We ran DFT-PBEsol on Co4SiGe (Pmn21) and found that its electronic density of states near the Fermi level (within about 0.4 eV) is 1.073 states/eV per atom, its spin polarization P close to the Fermi level is -7.88 %, its largest on-site spin moment is 0.380 μ_B and its enthalpy of mixing ΔH_mix from the Pnma end members Co2Si and Co2Ge is 8.989 meV per atom.

We ran DFT-r2SCAN on the neutral Au vacancy in PtPd9Au2 (P4/mmm) (supercell of 24 atoms) and found that its electronic density of states near the Fermi level (within about 0.4 eV) is 1.448 states/eV per atom.

When the (101) surface of RuRh4Al5 (P4/mmm) (8.7 Å thick film) is calculated with DFT-r2SCAN, the electronic density of states near the Fermi level (within about 0.2 eV) is 0.448 states/eV per atom.

We ran DFT-r2SCAN on Cu substituting for Ti in Ti2GaC MAX phase (P63/mmc) (1 in 16) and found that its electronic density of states near the Fermi level (within about 0.4 eV) is 0.488 states/eV per atom.

We ran DFT-r2SCAN on Nb3VN4 (P3m1) and found that its electronic density of states near the Fermi level (within about 0.2 eV) is 0.374 states/eV per atom.

When CaMgSb2 (Pmmn) is calculated with PET-OMAD-S (machine-learned potential), the lowest q = 0 optical phonon frequency ν_opt (minus sign if imaginary) is -54.57 cm^-1.

When the (001) surface of KNaRu2O6 (C2/c) (13.7 Å thick film) is calculated with DFT-r2SCAN (remark: not the ground state; doubtful), the surface energy per unit area is 0.4 J/m².

When a slab cut parallel to the (10-10) plane of Nb2CoAl3 (around 13 Å in thickness, indices relative to the ordered structure's axes, outermost Al exchanged for Ru) is calculated with HISS, the E_vac − EF is 4.4 eV.

We ran DFT-HSE06 on Ru2RhCoAl4 (R3m) and found that its electronic density of states near the Fermi level (within about 0.4 eV) is 0.222 states/eV per atom.

When the (110) surface of La3ZnIn2 (P4/mmm) (10.6 Å film) is calculated with vdW-DF3-opt1 (remark: doubtful: it includes the strain energy of another functional's geometry), the surface energy per unit area is 0.9 J/m².

We ran DFT-r2SCAN on Fe7NiB4 (Amm2) and found that its unit cell dimension a is 7.174 Å, its b-axis lattice constant is 4.226 Å and its unit-cell parameter c is 7.193 Å.

When MnCoPtAl (F-43m) is calculated with DFT (LDA) (remark: doubtful: it includes the strain energy of another functional's geometry), the ΔEf is -0.4 eV per atom.

We ran PBEsol+DMFT on Cr substituting for V in Mg3VO4 (Cmmm) (1 in 4) and found that its largest long-lived d-shell local moment in the paramagnetic state is 3.871 μ_B and its instantaneous d-shell moment (maximum over sites) is 3.917 μ_B.

When the (110) surface of RhCoZnAl (F-43m) (10.3 Å thick film) is calculated with DFT (LDA), the E_vac − EF is 5.0 eV.

We ran DFT-r2SCAN on the (11-20) surface of Co3Cu (R-3m) (6.1 Å thick film) and found that its E_vac − EF is 4.5 eV.

When HfSb2 (P4/nmm) is calculated with TASK, the electronic density of states near the Fermi level (within about 0.4 eV) is 0.296 states/eV per atom.

We ran r²SCAN+D3(BJ)-ATM+SOC on the (010) surface of Cu2HgGeSSe3 (Cm) (12.1 Å thick film) (remark: doubtful: it includes the strain energy of another functional's geometry) and found that its surface energy per unit area is 0.6 J/m².

When a slab cut parallel to the (100) plane of BaAgCuSb2 (slab thickness of about 7 Å, surface indexed in the ordered cell) is calculated with DFT-HSE06, the electronic density of states near the Fermi level (within about 0.2 eV) is 0.338 states/eV per atom.

When neutral C at an interstitial site in Au6InSn3 (Cmc21) (supercell of 40 atoms) is calculated with DFT-HSE06, the electronic density of states near the Fermi level (within about 0.4 eV) is 0.301 states/eV per atom.

When Ru2Co (P-6m2) is calculated with DFT-PBEsol, the electronic density of states near the Fermi level (within about 0.2 eV) is 0.990 states/eV per atom, the spin polarization P close to the Fermi level is -4.97 % and the largest on-site spin moment is 1.048 μ_B.

We ran DFT-PBEsol on Mo2RuNi (I4/mmm) and found that its lowest q = 0 optical phonon frequency ν_opt (minus sign if imaginary) is 169.9 cm^-1.

When Mo substituting for Sn in α-Sn (Fd-3m) (1 in 32) is calculated with DFT-r2SCAN, the unit cell dimension a is 6.548 Å, the ⟨d⟩ from the doped site to its 4 NNs is 2.729 Å and the relative change in volume per atom is -0.888 %.

We ran HISS+SOC on a sheet of Co2NiTe6 (P-31m) (2 layers) and found that its electronic density of states near the Fermi level (within about 0.2 eV) is 0.260 states/eV per atom.

We ran mTASK on a neutral Ga-on-Al antisite defect (site 2 of 3) in GaAl5As6 (P-4m2) (supercell of 48 atoms) and found that its calculated width of the largest electronic gap close to EF is 2.576 eV and its calculated E_gap (HOMO-LUMO) is 2.576 eV.

We ran DFT-PBEsol on a neutral Mg interstitial in SrMg6Zn4 (P-6m2) (33 atoms per supercell, pure elements as reference) and found that its formation energy E_f is 1.6 eV.

When Ta6Nb6PdPt3 (R3) is calculated with DFT-r2SCAN, the ΔEf is -0.4 eV per atom.

When the (100) surface of TiGeO4 (I-4m2) (7.4 Å film) is calculated with DFT-HSE06, the ionization potential (IP) is 8.4 eV.

When a neutral Se-on-Te antisite defect (site 1 of 3) in SnGe3SeTe3 (Pm) (supercell of 32 atoms) is calculated with GW (G₀W₀@r²SCAN), the calculated width of the largest electronic gap close to EF is 0.459 eV and the calculated E_gap (HOMO-LUMO) is 0.459 eV.

We ran TM on Zr-site Hf (site 2 of 2) in Zr4InC2Se (P-6m2) (1 in every 16 substituted) and found that its electronic density of states near the Fermi level (within about 0.4 eV) is 0.252 states/eV per atom.

We ran DFT-HSE06 on BaLaMnNbO6 (P1) (remark: not the ground state) and found that its unit cell dimension a is 5.755 Å, its b-axis lattice constant is 5.755 Å and its unit-cell parameter c is 5.748 Å.

When Zr4NiCu (I422) is calculated with DFT-PBEsol, the ΔEf is -0.2 eV per atom.

When LaGa2Ge2 (P-3m1) is calculated with r²SCAN+D3(BJ)+SOC, the electronic density of states near the Fermi level (within about 0.4 eV) is 0.318 states/eV per atom.